Calculated properties

At the DFT-HSE06 level, IrTe2 [C2/m] (structure optimized with r2SCAN, axes chosen so that a > c > b) shows a product ρλ of resistivity and mean free path (constant mean free path, from the conductivity's mean over directions) of 58.0 ×10⁻¹⁶ Ω m².
At the LAK on r2SCAN geometries level, an O atom (bonded to 1 In and 3 Zn at 1.92 to 2.14 Å) in amorphous In-Ga-Zn oxide (In:Ga:Zn = 3:1:1) (defect-free, quenched sample 1) (remark: such values missed their lab check; a learned potential made the glass) shows a quadrupole coupling C_Q of ¹⁷O of 0.87 MHz.
According to transition-state theory on r2SCAN+rVV10, the reaction Hf(NMe2)4 → C8H23HfN4* + H* (by C-H scission; Hf(NMe2)4 = tetrakis(dimethylamido)hafnium) at a full inhibitor layer of 3-hexyne (bound by hexyne → C6H9* + ½ H2; 3.2 per nm²) on clean Ru(0001) (1.57 nm² slab cell, gas phase at 10 Pa) (remark: not checked against measurements; a product has no bond to the surface, and might desorb; with estimated vibrations) has a log10 of the reverse rate constant in s⁻¹ (250 °C) of 6.8.
At the ωB97M-V//ωB97X-D3(BJ) level, the gas-phase dissociative electron attachment e⁻ + Rh(NMe2)2 → Rh(NMe2) + NMe2⁻ (remark: not checked against measurements) shows a thermochemical threshold energy at 0 K of 2.03 eV.
At the ωB97M-V/SMD//B3LYP-D4 with no outer waters level, the aqueous conversion of [Zr(C2H4NO2)(OH)3(H2O)] (distorted octahedral, singlet, ligand bound by 1 amine N and 1 carboxyl O) to [Zr(C2H4NO2)(OH)3(H2O)2] (capped octahedral, singlet, ligand bound by 1 amine N and 1 carboxyl O) (balanced by liquid water; ligand, in any protonation state: glycinate) (remark: not checked against measurements) shows a standard Gibbs energy change at 25 °C of 11.6 kJ/mol.
According to r2SCAN+rVV10, SbEt3 adsorbed on bare Cu(111) (0.67 intact molecules per nm²) has a deformation energy of the surface of 0.01 eV, a deformation energy of the adsorbate of 0.07 eV, an interaction energy of the deformed adsorbate and surface of -2.02 eV and a nonlocal dispersion term of the adsorption energy of -0.70 eV.
According to r2SCAN on r2SCAN+rVV10 geometries, a C atom (bonded to 3 H and N; one of 6 alike) of gaseous tris(dimethylamino)silane (SiH(NMe2)3) (molecule in vacuo) has a Bader charge of C (ground state) of 0.52 e, a Bader charge of C (with the core hole, counting its charge) of -0.74 e and a range of the initial-state C 1s shifts over the like atoms (highest less lowest) of 0.09 eV.
At the DFT-r2SCAN level, polar orthorhombic (Pca21) ZrO2 with Sc on 6.25% of the cation sites and compensating vacancies on 1.56% of the O sites (stress-free, one quasi-random Zr30Sc2O63 cell, uniform polarization reversal with the polar and spacer layers swapping roles) (remark: not checked against measurements) shows a switching barrier of 35.3 meV per formula unit, an energy of the reversed state relative to the start, with the dopants left in place of 12.9 meV per formula unit and a spontaneous polarization (half the charge switched along c) of 47.4 μC/cm².
According to DFT-r2SCAN, the Σ87 (11 -7 2)[11-2] symmetric tilt grain boundary in bcc W (remark: this method missed its lab check) has a grain boundary energy of 2.888 J/m² and an excess volume per area of 0.36 Å.
At the rev-vdW-DF2 level, NH2NH adsorbed on Mo(110) precovered with 8.0 O per nm² (1.12 nm² cell) (remark: this method missed its lab check on clean surfaces) shows a formation energy (against NH3(g) and H2(g)) of -0.14 eV and a change in adsorption energy from the clean surface (positive if weaker) of 0.24 eV.
At the DFT-HSE06 level, a substitutional calcium impurity at the aluminum site in InAl7N8 [Cm] (alloy with ordered site occupancy, 2a crystallographic site with 4 adjacent nitrogen atoms, 1.91 Å away on average) (remark: the host's gap may be too narrow; not checked against measurements) shows a transition level above valence band (0/-1) of 0.85 eV and a transition level below conduction band (0/-1) of 3.70 eV.
At the ωB97M-V/C-PCM//B3LYP-D4 level, Si–O hydrolysis assisted by H3PO4(aq) in borosilicate glass modeled as the Si(OH)3–OB(OH)2 cluster (with 3 extra explicit water molecules and 1 M etchant, via an associative route other than the lowest route identified) (remark: this method missed its lab check) shows a Gibbs energy barrier at 25 °C (largest rise from the reactants or any minimum reached first) of 85.0 kJ/mol.
According to scalar-relativistic r2SCAN, the Br–Au pair (neutral atoms, isolated) (lowest-energy spin-unrestricted solution found) has a net number of unpaired spins (0.4 Å apart) of 2, a net number of unpaired spins (0.45 Å apart) of 0.00, a net number of unpaired spins (0.5 Å apart) of 0.00, a net number of unpaired spins (0.8 Å apart) of 0.00, a net number of unpaired spins (0.9 Å apart) of 0.00 and a net number of unpaired spins (1 Å apart) of 0.00.
According to r2SCAN with semicore states, an O atom (bonded to 2 Ga and 1 Zn at 1.85 to 1.92 Å) in amorphous In-Ga-Zn oxide (In:Ga:Zn = 1:1:4) (defect-free, quenched sample 1) (remark: such values missed their lab check; a learned potential made the glass) has a quadrupole coupling C_Q of ¹⁷O of 5.59 MHz.
At the RPBE//rev-vdW-DF2 level, the reaction HCl* → Cl* + H* on Rh(111) precovered with 4.0 Cl per nm² (1.01 nm² cell) (remark: not checked against measurements; an adsorbed state may be short-lived) shows a reaction energy (each species adsorbed separately) of -0.83 eV.
According to HSE06 on r2SCAN geometries, an O atom (neighbours Zn at 1.97 Å (which has 3 O), Zn at 2.04 Å (4 O), In at 2.20 Å (6 O), In at 2.25 Å (6 O); 3.54 Å from the defect) at an O vacancy holding one H (charge 0; as H on metal; the missing O was bonded to 1 In, 1 Ga and 1 Zn; nearest metals In at 1.8 Å, Zn at 2.0 Å, Ga at 2.3 Å, In at 3.7 Å and Zn at 4.1 Å) in amorphous InGaZnO4 of low density (4.75 g/cm³) (remark: a learned potential made the glass; this form is never the stable one in HSE06) has a net s spin on the atom (in its PAW sphere) of 0.002 electrons and a net p spin on the atom (in its PAW sphere) of 0.020 electrons.
At the LDA on PBEsol geometries level, a random distribution of C on the N sublattice of Ta2N [P-3m1] (N-site fraction 18%, overall site fraction 6.1/100) shows a density of states at the Fermi level of 0.37 states/(eV atom).
At the ωB97M-V//PBE0-D3(BJ) level, the gas-phase reaction PH2(OiPr) → PH + iPrOH (remark: not checked against measurements) shows a reaction enthalpy at 298 K of 227.5 kJ/mol, a Gibbs energy of reaction at 298 K and 1 bar of 181 kJ/mol, a Gibbs energy of reaction at 500 K and 1 bar of 149 kJ/mol and a Gibbs energy of reaction at 700 K and 1 bar of 117 kJ/mol.
At the rev-vdW-DF2 level, SiHCl adsorbed on the Ni(111) surface (remark: some starts fell apart, so it may be short-lived) shows a shortest bond from adsorbate Si to surface Ni of 2.18 Å, a shortest bond from adsorbate Cl to surface Ni of 2.43 Å, a Si-H bond length within the adsorbate of 1.50 Å and a Si-Cl bond length within the adsorbate of 2.21 Å.
According to RPBE//rev-vdW-DF2, Ti(CH3CH(CH3)O)(NH) adsorbed on N/Ti-terminated TiN(100) (remark: the same calculation in rev-vdW-DF2 missed its lab check) has a formation energy (against Ti(s), CH4(g), H2O(g), NH3(g) and H2(g)) of 1.73 eV.
At the HISS level, interstitial H in amorphous In-Ga-Zn oxide (In:Ga:Zn = 2:1:3) (162-atom sample no. 7) (remark: a learned potential made the glass; not checked against measurements) shows a transition level below conduction band (+1/-1, between each charge's most stable site, counting only the hydride at -1) of -0.63 eV and a transition level below conduction band (+1/-1, between each charge's most stable site) of 0.08 eV.
At the transition-state theory on rev-vdW-DF2//r2SCAN+rVV10 level, the reaction Mo(CO)5* + H2 → Mo(CO)4(H2)* + CO on Mo(CO)6-treated amorphous SiO2 (4.1 OH/nm², Mo(CO)5 adsorbed, CO released) (1.45 nm² slab cell, gas phase at 10 Pa) (remark: not checked against measurements; a higher saddle may lie on the way; an unconfirmed saddle; from a constrained structure, not a true saddle; one patch of a glass that a learned potential made; the slab has a lower form) shows a log10 of the net rate per site in s⁻¹, ignoring competing reactions (150 °C) of -10.1, a log10 of the net rate per site in s⁻¹, ignoring competing reactions (250 °C) of -7.5, a log10 of the net rate per site in s⁻¹, ignoring competing reactions (350 °C) of -5.7 and a log10 of the net rate per site in s⁻¹, ignoring competing reactions (450 °C) of -4.3.
At the DFT-r2SCAN level, an O atom (bonded to 3 In and 1 Zn; 3.15 Å from the defect) at an O vacancy (charge 0; the missing O was bonded to 2 In, 1 Ga and 1 Zn; nearest metals Ga at 1.6 Å, In at 1.7 Å, Zn at 2.1 Å, In at 2.5 Å and In at 3.5 Å) in amorphous oxide with a metal composition of In:Ga:Zn = 2:3:1 (remark: such values missed their lab check; a learned potential made the glass) shows a quadrupole coupling C_Q of ¹⁷O of 2.42 MHz and a field-gradient asymmetry η of 0.47.
According to transition-state theory on ωB97M-V//r2SCAN+rVV10, the reaction Hacac → acac* + H* (by O-H scission; Hacac = acetylacetone (enol)) on non-crystalline Al2O3 with 7.2 surface OH groups per square nanometer (1.11 nm² slab cell, gas phase at 10 Pa) (remark: r2SCAN+rVV10 missed its lab check on sticking probabilities; a lower path may exist; one patch of a glass that a learned potential made; the slab has a lower form; with estimated vibrations) has a log10 of the rate constant of the reaction from the adsorbed state in s⁻¹ (250 °C) of 2.6.